According to PBEsol ΔSCF on r2SCAN+rVV10 geometries, an In atom (in C6H18ClInSbSi2; bonded to Cl and Sb, and to 2 O of the surface) of the adsorbed product of the step O-InCl2* + Sb(SiMe3)3 → O-InCl(Sb(SiMe3)2)* + SiMe3Cl (earlier: InCl3 monomer binds at O-H and loses Cl as HCl) on (101)-oriented α-cristobalite SiO2 with a single-silanol surface concentration of 4.9 × 10¹⁴ cm⁻² (θ = 0.61 nm⁻²) (remark: not checked against measurements; the product may have lower forms; less sure, as electrons probably drifted into a level that the hole pulls down) has a core-level In 3d5/2 binding-energy shift (relative to In bonded to 3 Cl in gaseous InCl3) of -2.45 eV. At the r2SCAN ΔSCF on r2SCAN+rVV10 geometries level, a surface In atom (bonded to 3 As, and to N of the adsorbate; level with the adsorbate-free surface's top heavy atom) beside the adsorbed product of the step SiH3(NiPr2) → SiH3* + NiPr2* on clean InAs(110) slab (θ = 0.64 nm⁻²) (remark: its lab check passed, but had no case like this; the product may have lower forms) shows a core-level In 3d5/2 binding-energy shift (relative to the substrate's own line) of -0.25 eV, an initial-state part of the In 3d5/2 shift (relative to the substrate's own line) of -0.51 eV and a final-state (screening) part of the In 3d5/2 shift (relative to the substrate's own line) of 0.26 eV. At the PBEsol ΔSCF on r2SCAN+rVV10 geometries level, an In atom (in CH3In; bonded to C, and to 3 O of the surface) of the adsorbed product of the step O-H* + O-InMe2* → (O)2InMe* + CH4 (earlier: InMe3 binds at O-H and loses Me as CH4) on hydroxylated α-Al2O3(0001) slab carrying 15.3 bridging OH groups per square nanometer of surface (θ = 0.73 nm⁻²) (remark: not checked against measurements; the product may have lower forms) shows a core-level In 3d5/2 binding-energy shift (relative to In bonded to 3 C in gaseous InMe3) of -1.95 eV. According to HSE06 ΔSCF on r2SCAN+rVV10 geometries, a surface In atom (bonded to 3 As, and to Cl of the adsorbate; 0.5 Å below the adsorbate-free surface's top heavy atom) beside intact adsorbed MoO2Cl2 on clean In0.5Ga0.5As(110) slab (θ = 0.69 nm⁻²) (remark: its lab check passed, but had no case like this; the alloy is an ordered stand-in) has a core-level In 3d5/2 binding-energy shift (relative to the substrate's own line) of 0.22 eV. At the r2SCAN ΔSCF on r2SCAN+rVV10 geometries level, a surface In atom (bonded to 3 P, and to N of the adsorbate; 0.1 Å below the adsorbate-free surface's top heavy atom) beside the adsorbed product of the step Ti(NMe2)4 → Ti(NMe2)3* + NMe2* on clean InP(110) slab (θ = 0.68 nm⁻²) (remark: its lab check passed, but had no case like this; the product may have lower forms) shows a core-level In 3d5/2 binding-energy shift (relative to the substrate's own line) of -0.29 eV, an initial-state part of the In 3d5/2 shift (relative to the substrate's own line) of -0.54 eV and a final-state (screening) part of the In 3d5/2 shift (relative to the substrate's own line) of 0.25 eV. At the r2SCAN ΔSCF on r2SCAN+rVV10 geometries level, an In atom (bonded to 3 C, and to O of the surface) of intact adsorbed (3-dimethylaminopropyl)dimethylindium on a-InGaZnO4 with OH coverage of 6.9 nm⁻² (θ = 0.86 nm⁻²) (remark: not checked against measurements; one small patch, and a learned potential made the glass; the surface is metastable, as it has a lower form; partly dissociated, with a bond stretched by over 18%; a bond of the surface opens) shows a core-level In 3d5/2 binding-energy shift (relative to In bonded to 3 C and N in gaseous InMe2(dmp)) of -0.61 eV, an initial-state part of the In 3d5/2 shift (relative to In bonded to 3 C and N in gaseous InMe2(dmp)) of 0.18 eV and a final-state (screening) part of the In 3d5/2 shift (relative to In bonded to 3 C and N in gaseous InMe2(dmp)) of -0.79 eV. At the HSE06 ΔSCF on r2SCAN+rVV10 geometries level, a surface In atom (bonded to 5 O; 1.4 Å below the adsorbate-free surface's top heavy atom) beside the adsorbed product of the step O-InMe2* + O3 → O-InMe(CH2-OOOH)* (earlier: InMe3 binds at O-H and loses Me as CH4) on hydroxylated (111) surface of bixbyite-type In2O3 with a bridging OH coverage of 3.4 nm⁻² (θ = 0.56 nm⁻²) (remark: its lab check passed, but had no case like this; the product may have lower forms) shows a core-level In 3d5/2 binding-energy shift (relative to the substrate's own line) of 0.44 eV. At the r2SCAN ΔSCF on r2SCAN+rVV10 geometries level, an In atom (in CH3In; bonded to C, and to 2 Ge of the surface) of the adsorbed product of the step InMe2* → InMe* + Me* (earlier: InMe3 dissociates at its bond to Me) on p(2×2) asymmetric-dimer reconstruction of clean Ge(100) (θ = 0.78 nm⁻²) (remark: not checked against measurements; the product may have lower forms) shows a core-level In 3d5/2 binding-energy shift (relative to In bonded to 3 C in gaseous InMe3) of -1.46 eV, an initial-state part of the In 3d5/2 shift (relative to In bonded to 3 C in gaseous InMe3) of 1.32 eV and a final-state (screening) part of the In 3d5/2 shift (relative to In bonded to 3 C in gaseous InMe3) of -2.78 eV.